DFT results

Formula; Case; Method; Remark; Result
bare TiN(100); "reaction C5H9O2* → C5H9O* + O* at a full inhibitor layer of pivalic acid (bound by tBuCOOH → C5H9O2* + ½ H2; 3.9 per nm²), 1.78 nm² cell"; transition-state theory on r²SCAN+rVV10; "this method missed its lab check on layers' densities and losses; with estimated vibrations"; "Arrhenius activation energy of the forward reaction (250 °C) 1.94 eV; log10 of the prefactor of the forward reaction in s⁻¹ (250 °C) 13.3; log10 of the rate constant of the forward reaction in s⁻¹ (250 °C) -5.3; log10 of the forward rate per site in s⁻¹, ignoring the reverse reaction (250 °C) -5.3"
a-HfO2 with an OH site density of 6.7 sites/nm²; "reaction C6H4N3* + H* → benzotriazole at a full inhibitor layer of benzotriazole (bound by benzotriazole + OH* → C6H4N3* + H2O; 4.2 per nm²), cell footprint 1.19 nm²"; transition-state theory on r²SCAN+rVV10; "this method missed its lab check on layers' densities and losses; one patch of a glass that a learned potential made"; "Arrhenius activation energy of the forward reaction (250 °C) 0.31 eV; log10 of the prefactor of the forward reaction in s⁻¹ (250 °C) 12.4; log10 of the rate constant of the forward reaction in s⁻¹ (250 °C) 9.4; log10 of the reverse rate constant in s⁻¹ (250 °C) 11.6; Arrhenius activation energy of desorption of the gaseous product (250 °C) 0.92 eV; log10 of the prefactor of desorption of the gaseous product in s⁻¹ (250 °C) 17.4"
bare Ru(10-10) slab; "reaction C5H14NSi* → CH2* + C4H12NSi* at a full inhibitor layer of (dimethylamino)trimethylsilane (bound by SiMe3(NMe2) → SiC5H14N* + ½ H2; 2.2 per nm²), cell footprint 0.92 nm²"; transition-state theory on r²SCAN+rVV10; "this method missed its lab check on layers' densities and losses; r2SCAN+rVV10's magnetism here may be an artefact; with estimated vibrations"; "Arrhenius activation energy of the forward reaction (250 °C) 0.27 eV; log10 of the prefactor of the forward reaction in s⁻¹ (250 °C) 12.5; log10 of the rate constant of the forward reaction in s⁻¹ (250 °C) 9.9; log10 of the forward rate per site in s⁻¹, ignoring the reverse reaction (250 °C) 9.9"
amorphous MoO3 with an OH density of 4.1 nm⁻², as a model of native Mo oxide; "reaction BuPO3H2* → BuPO3H2 at a full inhibitor layer of butylphosphonic acid (bound by BuPO3H2 + OH* → PC4H10O3* + H2O; 3.4 per nm²), cell footprint 1.46 nm²"; transition-state theory on rev-vdW-DF2//r²SCAN+rVV10; "r2SCAN+rVV10 missed its lab check on layers' densities and losses; from a constrained structure, not a true saddle; one patch of a glass that a learned potential made; with estimated vibrations"; "Arrhenius activation energy of the forward reaction (250 °C) 1.33 eV; log10 of the rate constant of the forward reaction in s⁻¹ (250 °C) 0.7"
bare Cu(100); "reaction C4H9S* → C4H8 + SH* at a full inhibitor layer of butanethiol (bound by BuSH → C4H9S* + ½ H2; 5.9 per nm²), 1.01 nm² cell"; transition-state theory on optB88-vdW//r²SCAN+rVV10; "r2SCAN+rVV10 missed its lab check on layers' densities and losses; with estimated vibrations"; "Arrhenius activation energy of the forward reaction (250 °C) 1.49 eV; log10 of the rate constant of the forward reaction in s⁻¹ (250 °C) -0.8; log10 of the reverse rate constant in s⁻¹ (250 °C) 8.3"
bare Co(0001) slab; "reaction C4H10O3P* → C4H10O2P* + O* at a full inhibitor layer of butylphosphonic acid (bound by BuPO3H2 → PC4H10O3* + ½ H2; 5.4 per nm²), cell footprint 1.47 nm²"; transition-state theory on rev-vdW-DF2//r²SCAN+rVV10; "r2SCAN+rVV10 missed its lab check on layers' densities and losses; with estimated vibrations"; "Arrhenius activation energy of the forward reaction (250 °C) 1.43 eV; log10 of the rate constant of the forward reaction in s⁻¹ (250 °C) -0.4; log10 of the forward rate per site in s⁻¹, ignoring the reverse reaction (250 °C) -0.4"
bare W(110) slab; "reaction C6H18NSi2* → CH2* + C5H16NSi2* at a full inhibitor layer of hexamethyldisilazane (bound by SiMe3(NHSiMe3) → Si2C6H18N* + ½ H2; 2.0 per nm²), cell footprint 1.48 nm²"; transition-state theory on optB88-vdW//r²SCAN+rVV10; "r2SCAN+rVV10 missed its lab check on layers' densities and losses; some of the layer's molecules broke further as it was packed; with estimated vibrations"; "Arrhenius activation energy of the forward reaction (250 °C) 0.24 eV; log10 of the rate constant of the forward reaction in s⁻¹ (250 °C) 10.4; log10 of the forward rate per site in s⁻¹, ignoring the reverse reaction (250 °C) 10.4"